Within DFT-LDA, t-HfO$_2$ (remark: doubtful: it includes the strain energy of another functional's geometry) is found to have an energy difference ΔE with respect to the fluorite structure of -17.73 meV/atom.
CoSi2 (I4/mmm) was studied in MACE-MPA-0 (machine-learned potential), where its energy difference ΔE with respect to the fluorite structure equals 388.4 meV/atom.
Within r²SCAN, CeO$_2$ (I4$_1$/amd, No. 141) is found to have an energy difference ΔE with respect to the fluorite structure of 197.4 meV/atom.
ThO2 (Pnma) was studied in GGA-PBEsol, where its energy difference ΔE with respect to the fluorite structure equals 138.4 meV/atom.
Within MACE-MPA-0 (machine-learned potential), cotunnite-type ZrO$_2$ (Pnma, No. 62) is found to have an energy difference ΔE with respect to the fluorite structure of 20.77 meV/atom.
SrF2 (P42/mnm) was studied in PET-MAD-S 1.6+D3(BJ) (machine-learned potential), where its energy difference ΔE with respect to the fluorite structure equals 144.9 meV/atom.
RuSi$_2$ (I4/mmm, No. 139) was studied in PET-OMat-S (machine-learned potential), where its energy difference ΔE with respect to the fluorite structure equals 86.67 meV/atom.
BiO$_2$ (I4$_1$/amd, No. 141) was studied in DFT-LDA (remark: doubtful: it includes the strain energy of another functional's geometry), where its energy difference ΔE with respect to the fluorite structure equals -1.46 meV/atom.
Within PET-MAD-S 1.6+D3(BJ) (machine-learned potential), CaF$_2$ (Pnma, No. 62) is found to have an energy difference ΔE with respect to the fluorite structure of 25.40 meV/atom.